Crystal & Symmetry & Case & Method & Remark & ΔE$_{B}$(Be 1s) relative to Be_B (q = -1) [eV] \\
\hline
boron nitride & F$\bar{4}$3m & O substitutional on N adjacent to a Be substitutional on B, charge 0, atom: Be with 3 N at 1.63 Å and 1 O at 1.70 Å, part of the defect & PBEsol ΔSCF on r²SCAN geometries & such values missed their lab check, which had only other elements & 1.55 \\